Experimentally, O5V2 (Pmmn) has a density of 3.35 g/cm³ (298 K). When O5V2 (P21/c) is calculated with r²SCAN, the ρ_calc is 3.102 g/cm^3, the average nearest-neighbor distance is 1.672 angstrom, the unit cell dimension a is 9.595 angstrom, the length of lattice vector b is 4.878 angstrom, the unit-cell edge length c is 8.945 angstrom and the conventional unit-cell parameter β is 111.6 deg. We ran r²SCAN on C4In4Th (I4/m) and found that its ρ_calc is 8.333 g/cm^3, its average nearest-neighbor distance is 2.281 angstrom, its unit cell dimension a is 9.102 angstrom, its unit-cell edge length c is 3.556 angstrom and its average distance from the In site to its 4 nearest neighbors is 2.318 angstrom. We ran r²SCAN on Mo2Rh3 (P-3m1) and found that its ρ_calc is 11.35 g/cm^3, its average nearest-neighbor distance is 2.682 angstrom, its unit cell dimension a is 2.730 angstrom, its unit-cell edge length c is 22.70 angstrom and its average distance from the Rh site to its 12 nearest neighbors is 2.712 angstrom. We ran PBEsol on As2In4NP (P-42m) and found that its ρ_calc is 5.696 g/cm^3, its average nearest-neighbor distance is 2.373 angstrom, its unit cell dimension a is 5.748 angstrom, its unit-cell edge length c is 5.772 angstrom and its average first-shell bond length around the In site is 2.245 angstrom. We ran PBE on L10 NiPt (P4/mmm) and found that its ρ_calc is 15.74 g/cm^3, its average nearest-neighbor distance is 2.641 angstrom, its unit cell dimension a is 2.718 angstrom, its unit-cell edge length c is 3.624 angstrom and its average distance from the Pt site to its 12 nearest neighbors is 2.667 angstrom. We ran PBE on RuIr (P-6m2) and found that its ρ_calc is 17.28 g/cm^3, its average nearest-neighbor distance is 2.690 angstrom, its unit cell dimension a is 2.732 angstrom, its unit-cell edge length c is 4.359 angstrom and its d_min(Ru–any atom) is 2.690 angstrom. When In3NPAs (P3m1) is calculated with PBEsol, the ρ_calc is 5.643 g/cm^3, the average nearest-neighbor distance is 2.369 angstrom, the unit cell dimension a is 3.984 angstrom, the unit-cell edge length c is 9.943 angstrom and the average first-shell bond length around the In site is 2.431 angstrom. We ran r²SCAN on CaO4Zn3 (Pmm2) and found that its ρ_calc is 4.782 g/cm^3, its average nearest-neighbor distance is 2.008 angstrom, its unit cell dimension a is 3.388 angstrom, its length of lattice vector b is 6.874 angstrom and its unit-cell edge length c is 4.475 angstrom. In the lab, O3SiZn (ilmenite, R-3) shows a density of 5.253 g/cm³ (X-ray density, powder X-ray diffraction). We ran PBE on O3SiZn (C2/m) and found that its ρ_calc is 4.792 g/cm^3, its average nearest-neighbor distance is 1.775 angstrom, its unit cell dimension a is 12.29 angstrom, its length of lattice vector b is 2.851 angstrom, its unit-cell edge length c is 5.816 angstrom and its conventional unit-cell parameter β is 105.8 deg. Experiment gives NiSi (B31 (MnP type), Pnma) a density of 5.86 g/cm³. We ran PBEsol on B2 NiSi (Pm-3m) and found that its ρ_calc is 6.527 g/cm^3, its average nearest-neighbor distance is 2.429 angstrom, its unit cell dimension a is 2.805 angstrom and its d_min(Ni–any atom) is 2.429 angstrom. When Cs2PbSnBr6 (P4/mmm) (P4/mmm order with 33% unlike pairs) is calculated with r²SCAN, the ρ_calc is 4.357 g/cm^3 and the average nearest-neighbor distance is 3.171 angstrom. When Pd3Rb2S4 (Fmmm) is calculated with PBEsol, the ρ_calc is 4.709 g/cm^3, the average nearest-neighbor distance is 2.600 angstrom, the unit cell dimension a is 6.232 angstrom, the length of lattice vector b is 10.54 angstrom, the unit-cell edge length c is 13.28 angstrom and the average distance from the Pd site to its 4 nearest neighbors is 2.342 angstrom. When Pt3Th (Pm-3m) is calculated with r²SCAN, the ρ_calc is 18.10 g/cm^3, the average nearest-neighbor distance is 2.982 angstrom, the unit cell dimension a is 4.217 angstrom and the average distance from the Pt site to its 12 nearest neighbors is 2.982 angstrom. We ran PBEsol on SiSn (R3m) and found that its ρ_calc is 4.530 g/cm^3, its average nearest-neighbor distance is 2.592 angstrom, its unit cell dimension a is 4.235 angstrom, its unit-cell edge length c is 93.56 angstrom and its average distance from the Sn site to its 4 nearest neighbors is 2.595 angstrom. When Cd3Mg3SSe5 (P3m1) is calculated with PBE, the ρ_calc is 4.183 g/cm^3, the average nearest-neighbor distance is 2.593 angstrom, the unit cell dimension a is 4.290 angstrom, the unit-cell edge length c is 20.85 angstrom and the average distance from the Mg site to its 4 nearest neighbors is 2.593 angstrom. When CoRuSi6Ti (I4mm) is calculated with PBEsol, the ρ_calc is 4.808 g/cm^3, the average nearest-neighbor distance is 2.400 angstrom, the unit cell dimension a is 3.561 angstrom, the unit-cell edge length c is 20.51 angstrom and the average distance from the Ti site to its 8 nearest neighbors is 2.621 angstrom. When CGeSn2 (P-4m2) is calculated with PBEsol, the ρ_calc is 6.175 g/cm^3, the average nearest-neighbor distance is 2.351 angstrom, the unit cell dimension a is 3.907 angstrom, the unit-cell edge length c is 5.674 angstrom and the average distance from the Sn site to its 2 nearest neighbors is 2.279 angstrom. When HfSe8Zr3 (P1) is calculated with r²SCAN, the ρ_calc is 6.336 g/cm^3, the average nearest-neighbor distance is 2.668 angstrom, the unit cell dimension a is 6.434 angstrom, the length of lattice vector b is 6.669 angstrom, the unit-cell edge length c is 6.706 angstrom and the average first-shell bond length around the Se site is 2.748 angstrom. We ran r²SCAN on TaAsO (P21/c) and found that its ρ_calc is 9.704 g/cm^3, its average nearest-neighbor distance is 2.198 angstrom, its unit cell dimension a is 6.011 angstrom, its length of lattice vector b is 5.715 angstrom, its unit-cell edge length c is 5.490 angstrom and its conventional unit-cell parameter β is 99.30 deg. Experiment gives HfO2 (phase not stated) a density of 10.2 g/cm³. When HfO2 (P42/nmc) is calculated with PBEsol, the ρ_calc is 10.67 g/cm^3, the unit cell dimension a is 3.570 angstrom and the unit-cell edge length c is 5.141 angstrom. We ran PBE on HfSe4Zr (Cmmm) and found that its ρ_calc is 6.084 g/cm^3, its average nearest-neighbor distance is 2.641 angstrom, its unit cell dimension a is 9.132 angstrom, its length of lattice vector b is 9.143 angstrom, its unit-cell edge length c is 3.828 angstrom and its average distance from the Zr site to its 6 nearest neighbors is 2.689 angstrom. We ran rVV10 on ZrSi3C2Ge2 (P3m1) and found that its ρ_calc is 4.564 g/cm^3, its average nearest-neighbor distance is 2.137 angstrom, its unit cell dimension a is 3.248 angstrom, its unit-cell edge length c is 13.73 angstrom and its average first-shell bond length around the Zr site is 2.282 angstrom. When Al2AsSb (P-4m2) is calculated with PBEsol, the ρ_calc is 4.014 g/cm^3, the average nearest-neighbor distance is 2.533 angstrom, the unit cell dimension a is 4.187 angstrom, the unit-cell edge length c is 5.913 angstrom and the average distance from the Al site to its 4 nearest neighbors is 2.565 angstrom. When GeHfO8PbSi (P2) is calculated with PBEsol, the ρ_calc is 7.989 g/cm^3, the average nearest-neighbor distance is 1.887 angstrom, the unit cell dimension a is 4.527 angstrom, the length of lattice vector b is 5.603 angstrom, the unit-cell edge length c is 5.036 angstrom and the conventional unit-cell parameter β is 91.05 deg.